Computed values

According to r²SCAN+rVV10, GeCl4 adsorbed on amorphous HfO2 with 6.7 OH/nm² (1.19 nm² supercell) (remark: not checked against measurements; one patch of a glass that a learned potential made) has a molecular adsorption energy (negative if bound) of -1.37 eV.
At the transition-state theory on r²SCAN+rVV10 level, the reaction [C2H6N]* + Ru(EtCp)(NC4H4) → EtCp* + [C2H6N]Ru(NC4H4) (Ru(EtCp)(NC4H4) = (ethylcyclopentadienyl)(pyrrolyl)ruthenium) at a full inhibitor layer of bis(dimethylamino)dimethylsilane (bound by SiMe2(NMe2)2 → SiC4H12N* + C2H6N*; 1.1 per nm²) on clean TiN(100) surface (1.78 nm² supercell, gas pressure 10 Pa) (remark: not checked against measurements; from a constrained structure, not a true saddle; its electronic state is in doubt; the final products' energy is unknown; with estimated vibrations) shows a log10 of the net rate per site in s⁻¹, ignoring competing reactions (150 °C) of -37.5, a log10 of the net rate per site in s⁻¹, ignoring competing reactions (250 °C) of -30.5 and a log10 of the net rate per site in s⁻¹, ignoring competing reactions (350 °C) of -25.8.
According to transition-state theory on rev-vdW-DF2//r²SCAN+rVV10, the reaction Ru(EtCp)2 → Ru(EtCp)* + EtCp* (Ru(EtCp)2 = bis(ethylcyclopentadienyl)ruthenium) at a full inhibitor layer of 1-hexene (bound by BuCHCH2 → C6H11* + ½ H2; 2.7 per nm²), less one molecule per cell, on bare copper(111) (1.48 nm² supercell, gas pressure 10 Pa) (remark: not checked against measurements; from a constrained structure, not a true saddle; the inhibitors move aside, over an unknown barrier; with estimated vibrations) has a log10 of the rate constant of the reaction from the adsorbed state in s⁻¹ (250 °C) of -4.7.
At the RPBE//r²SCAN+rVV10 level, the reaction C9H13O3Si* + H2O → SiPh(OMe)3 + OH* at a full inhibitor layer of trimethoxy(phenyl)silane (bound by SiPh(OMe)3 → SiC9H13O3* + ½ H2; 1.3 per nm²) on bare tungsten(110) (1.48 nm² supercell) (remark: r2SCAN+rVV10 missed its lab check on layers' densities and losses; a higher saddle may lie on the way; crowded by its periodic images; some of the layer's molecules broke further as it was packed) shows a transition-state energy (relative to the separated reactants) of 0.76 eV.
At the rev-vdW-DF2//r²SCAN+rVV10 level, the reaction O-[C10H23Si]* + HfCl4 → O-HfCl3* + [C10H23Si]Cl at a full inhibitor layer of (dimethylamino)dimethyl(octyl)silane (bound by SiMe2(nOct)(NMe2) + H* → SiC10H23* + C2H7N; 2.8 per nm²), less one molecule per cell, on amorphous SiO2 with 4.1 OH/nm² (1.45 nm² supercell) (remark: not checked against measurements; one patch of a glass that a learned potential made; the reference layer relaxed to a lower form; the slab has a lower form) shows a reaction energy (from the separated reactants to the adsorbed products) of 0.14 eV.
At the optB88-vdW//r²SCAN+rVV10 level, the reaction [C8H18O3P]* + Ru(tmm)(CO)3 → [C8H18O3P]Ru(tmm)(CO)2* + CO (Ru(tmm)(CO)3 = tricarbonyl(trimethylenemethane)ruthenium) at a full inhibitor layer of octylphosphonic acid (bound by OctPO3H2 → PC8H18O3* + ½ H2; 5.7 per nm²), less one molecule per cell, on bare ruthenium(0001) (1.57 nm² supercell) (remark: not checked against measurements; from a constrained structure, not a true saddle; the reference layer relaxed to a lower form) shows a transition-state energy (relative to the separated reactants) of 3.99 eV and an activation barrier (from the adsorbed state) of 4.83 eV.
According to transition-state theory on rev-vdW-DF2//r²SCAN+rVV10, H2 adsorbed on a full inhibitor layer of ethanol (bound by EtOH + OH* → C2H5O* + H2O; 5.7 per nm²) on wurtzite CoO(0001) with 5.7 bridging OH per nm² (a model of cobalt's native oxide) (1.40 nm² cell, gas at 10 Pa) (remark: r2SCAN+rVV10 missed its lab check on layers' densities and losses; includes a rearrangement of the surface; the reference surface relaxed to a lower form; this method nearly closes the oxide's gap) has a log10 of the equilibrium fractional coverage by the intact molecule, ignoring reactions (250 °C) of -8.4.
At the transition-state theory on r²SCAN+rVV10 level, the reaction HfCp(NMe2)3 → C11H22HfN3* + H* (by C-H scission, on the surface's metal atoms; HfCp(NMe2)3 = (cyclopentadienyl)tris(dimethylamido)hafnium) on pristine cubic TaN(100), distorted (1.54 nm² supercell, gas pressure 10 Pa) (remark: this method missed its lab check on sticking probabilities; a structure isn't fully relaxed; the ideal slab's distortion is peculiar to this cell; with estimated vibrations) shows a log10 of the reverse rate constant in s⁻¹ (250 °C) of -3.8 and a log10 of the reaction probability per collision (250 °C) of 0.0.
According to r²SCAN+rVV10, HfCl4 adsorbed on a full inhibitor layer of pyridine (bound by pyridine → C5H4N* + ½ H2; 4.2 per nm²) on bare platinum(111) (1.67 nm² supercell) has a shortest distance from the molecule's Hf to an inhibitor's C of 2.67 Å, a height of the precursor's Hf above the undisturbed layer's top heavy atom of 1.8 Å and a net Bader charge of the adsorbed molecule of -0.10 e.
At the r²SCAN+rVV10 level, the reaction Cl* + SiH3Cl → H* + SiH2Cl2 on Si0.5Ge0.5(100)-(2×1), with one Cl on each dimer atom (1.22 nm² cell) (remark: one random arrangement of the alloy) shows a length of the new H-Si bond in the product of 1.49 Å.
According to transition-state theory on r²SCAN+rVV10, the reaction Ru(tmm)(CO)3 → C7H5O3Ru* + H* (by C-H scission; Ru(tmm)(CO)3 = tricarbonyl(trimethylenemethane)ruthenium) on H-terminated Co(0001) with one H atom in every fcc hollow (0.84 nm² supercell, gas pressure 10 Pa) (remark: this method missed its lab check on sticking probabilities; another reaction may be faster; assumes that the H is carried off; with estimated vibrations) has a log10 of the net rate per site in s⁻¹, ignoring competing reactions (150 °C) of -22.4, a log10 of the net rate per site in s⁻¹, ignoring competing reactions (250 °C) of -18.4, a log10 of the net rate per site in s⁻¹, ignoring competing reactions (350 °C) of -15.7 and a log10 of the net rate per site in s⁻¹, ignoring competing reactions (450 °C) of -13.7.
According to rev-vdW-DF2//r²SCAN+rVV10, the reaction [C4H9O3P]H* + Hf(NMe2)4 → [C4H9O3P]Hf(NMe2)3* + HNMe2 (Hf(NMe2)4 = tetrakis(dimethylamido)hafnium) at a full inhibitor layer of butylphosphonic acid (bound by BuPO3H2 + OH* → PC4H10O3* + H2O; 1.4 per nm²), less one molecule per cell, on amorphous WO3 with 4.1 OH per nm² (a model of tungsten's native oxide) (1.46 nm² cell) (remark: not checked against measurements; may be too low, as electrons probably enter the slab's coarsely sampled conduction band; one patch of a glass that a learned potential made) has a reaction energy (from the separated reactants to the adsorbed products) of -2.64 eV and a reaction energy (from the separated reactants to the separated products) of -1.64 eV.
At the transition-state theory on r²SCAN+rVV10 level, the reaction [C6H5N]H* + Si(NCO)4 → [C6H5N]Si(NCO)3* + HNCO at a full inhibitor layer of aniline (bound by aniline → C6H6N* + ½ H2; 2.6 per nm²) on bare molybdenum(110) (1.54 nm² supercell, gas pressure 10 Pa) (remark: not checked against measurements; a higher saddle may lie on the way; no saddle was found; the products lie above the transition state; with estimated vibrations) shows a log10 of the reaction probability per collision (250 °C) of -12.7.